Simulation summary

## an isolated pair of neutral Ti and Kr atoms, lowest electronic state found, the interaction energy over the bare nuclei's repulsion
scalar-relativistic r2SCAN results
remark: not checked against measurements
screening function of the repulsive pair potential at 0.25 Å: 0.186
screening function of the repulsive pair potential at 0.3 Å: 0.146
screening function of the repulsive pair potential at 0.35 Å: 0.118
screening function of the repulsive pair potential at 0.4 Å: 0.0936
screening function of the repulsive pair potential at 0.45 Å: 0.0740
screening function of the repulsive pair potential at 0.5 Å: 0.0596

## neutral S atom interacting with a neutral V atom in vacuum, lowest electronic state found, the interaction energy over the bare nuclei's repulsion
scalar-relativistic r2SCAN results
remark: not checked against measurements
screening function of the repulsive pair potential at 0.5 Å: 0.0748
screening function of the repulsive pair potential at 0.6 Å: 0.0533
screening function of the repulsive pair potential at 0.7 Å: 0.0390

## neutral C atom interacting with a neutral Sn atom in vacuum, lowest electronic state found, the interaction energy over the bare nuclei's repulsion
scalar-relativistic r2SCAN results
remark: not checked against measurements
screening function of the repulsive pair potential at 1.6 Å: -0.000102
screening function of the repulsive pair potential at 1.8 Å: -0.00116

## neutral Y atom interacting with a neutral Zr atom in vacuum, lowest electronic state found, the interaction energy over the bare nuclei's repulsion
scalar-relativistic r2SCAN results
remark: not checked against measurements; r2SCAN's free Zr atom has a configuration that isn't the lowest in CCSD(T)
screening function of the repulsive pair potential at 1.1 Å: 0.00640
screening function of the repulsive pair potential at 1.2 Å: 0.00452
screening function of the repulsive pair potential at 1.3 Å: 0.00318
screening function of the repulsive pair potential at 1.4 Å: 0.00221
screening function of the repulsive pair potential at 1.5 Å: 0.00150
screening function of the repulsive pair potential at 1.6 Å: 0.000984

## neutral Zr atom interacting with a neutral Au atom in vacuum, lowest electronic state found, the interaction energy over the bare nuclei's repulsion
scalar-relativistic r2SCAN results
remark: not checked against measurements
screening function of the repulsive pair potential at 0.35 Å: 0.0817
screening function of the repulsive pair potential at 0.4 Å: 0.0643
screening function of the repulsive pair potential at 0.45 Å: 0.0506
screening function of the repulsive pair potential at 0.5 Å: 0.0399
screening function of the repulsive pair potential at 0.6 Å: 0.0260
screening function of the repulsive pair potential at 0.7 Å: 0.0176

## an isolated pair of neutral Nb and Ag atoms, lowest electronic state found, the interaction energy over the bare nuclei's repulsion
scalar-relativistic r2SCAN results
remark: not checked against measurements
screening function of the repulsive pair potential at 0.7 Å: 0.0239
screening function of the repulsive pair potential at 0.8 Å: 0.0160
screening function of the repulsive pair potential at 0.9 Å: 0.0107
screening function of the repulsive pair potential at 1 Å: 0.00731
screening function of the repulsive pair potential at 1.1 Å: 0.00506
screening function of the repulsive pair potential at 1.2 Å: 0.00354

## neutral Cl atom interacting with a neutral Se atom in vacuum, lowest electronic state found, the interaction energy over the bare nuclei's repulsion
scalar-relativistic r2SCAN results
remark: not checked against measurements
screening function of the repulsive pair potential at 0.2 Å: 0.258
screening function of the repulsive pair potential at 0.25 Å: 0.198
screening function of the repulsive pair potential at 0.3 Å: 0.154
screening function of the repulsive pair potential at 0.35 Å: 0.123
screening function of the repulsive pair potential at 0.4 Å: 0.100
screening function of the repulsive pair potential at 0.45 Å: 0.0835

## neutral H atom interacting with a neutral Mo atom in vacuum, lowest electronic state found, the interaction energy over the bare nuclei's repulsion
scalar-relativistic r2SCAN results
remark: not checked against measurements
screening function of the repulsive pair potential at 0.6 Å: 0.0628
screening function of the repulsive pair potential at 0.7 Å: 0.0426
screening function of the repulsive pair potential at 0.8 Å: 0.0287
screening function of the repulsive pair potential at 0.9 Å: 0.0188
screening function of the repulsive pair potential at 1 Å: 0.0115
screening function of the repulsive pair potential at 1.1 Å: 0.00600

## pair of neutral Re atoms in vacuum, lowest electronic state found, the interaction energy over the bare nuclei's repulsion
scalar-relativistic r2SCAN results
remark: not checked against measurements; lacks spin-orbit coupling, which matters here
screening function of the repulsive pair potential at 1.8 Å: -2.27e-05
screening function of the repulsive pair potential at 2 Å: -7.38e-05

## neutral P atom interacting with a neutral Ar atom in vacuum, lowest electronic state found, the interaction energy over the bare nuclei's repulsion
scalar-relativistic r2SCAN results
remark: not checked against measurements
screening function of the repulsive pair potential at 0.15 Å: 0.373
screening function of the repulsive pair potential at 0.2 Å: 0.287
screening function of the repulsive pair potential at 0.25 Å: 0.226
screening function of the repulsive pair potential at 0.3 Å: 0.185
screening function of the repulsive pair potential at 0.35 Å: 0.157
screening function of the repulsive pair potential at 0.4 Å: 0.128

## neutral H atom interacting with a neutral Ne atom in vacuum, lowest electronic state found, the interaction energy over the bare nuclei's repulsion
scalar-relativistic r2SCAN results
remark: not checked against measurements
screening function of the repulsive pair potential at 2 Å: 0.00164
screening function of the repulsive pair potential at 2.2 Å: 0.000777
screening function of the repulsive pair potential at 2.4 Å: 0.000307

## neutral Kr atom interacting with a neutral La atom in vacuum, lowest electronic state found, the interaction energy over the bare nuclei's repulsion
scalar-relativistic r2SCAN results
remark: not checked against measurements; r2SCAN's free La atom has a configuration that isn't the lowest in CCSD(T)
screening function of the repulsive pair potential at 1.8 Å: 0.000960
screening function of the repulsive pair potential at 2 Å: 0.000547
screening function of the repulsive pair potential at 2.2 Å: 0.000309
screening function of the repulsive pair potential at 2.4 Å: 0.000164
screening function of the repulsive pair potential at 2.6 Å: 8.28e-05
screening function of the repulsive pair potential at 2.8 Å: 4.03e-05

## pair of neutral O atoms in vacuum, lowest electronic state found, the interaction energy over the bare nuclei's repulsion
scalar-relativistic r2SCAN results
remark: not checked against measurements
screening function of the repulsive pair potential at 0.3 Å: 0.224
screening function of the repulsive pair potential at 0.35 Å: 0.182
screening function of the repulsive pair potential at 0.4 Å: 0.145
screening function of the repulsive pair potential at 0.45 Å: 0.114
screening function of the repulsive pair potential at 0.5 Å: 0.0887
screening function of the repulsive pair potential at 0.6 Å: 0.0517

## neutral Ti atom interacting with a neutral Zn atom in vacuum, lowest electronic state found, the interaction energy over the bare nuclei's repulsion
scalar-relativistic r2SCAN results
remark: not checked against measurements; r2SCAN's free Ti atom has a configuration that isn't the lowest in CCSD(T)
screening function of the repulsive pair potential at 1.5 Å: 0.00169
screening function of the repulsive pair potential at 1.6 Å: 0.00122
screening function of the repulsive pair potential at 1.8 Å: 0.000590
screening function of the repulsive pair potential at 2 Å: 0.000226
screening function of the repulsive pair potential at 2.2 Å: 1.65e-05
screening function of the repulsive pair potential at 2.4 Å: -9.43e-05

## neutral Tc atom interacting with a neutral Rh atom in vacuum, lowest electronic state found, the interaction energy over the bare nuclei's repulsion
scalar-relativistic r2SCAN results
remark: not checked against measurements
screening function of the repulsive pair potential at 0.7 Å: 0.0234
screening function of the repulsive pair potential at 0.8 Å: 0.0155
screening function of the repulsive pair potential at 0.9 Å: 0.0101

## an isolated pair of neutral Kr and Nb atoms, lowest electronic state found, the interaction energy over the bare nuclei's repulsion
scalar-relativistic r2SCAN results
remark: not checked against measurements
screening function of the repulsive pair potential at 0.7 Å: 0.0238
screening function of the repulsive pair potential at 0.8 Å: 0.0171
screening function of the repulsive pair potential at 0.9 Å: 0.0126
screening function of the repulsive pair potential at 1 Å: 0.00922
screening function of the repulsive pair potential at 1.1 Å: 0.00678
screening function of the repulsive pair potential at 1.2 Å: 0.00500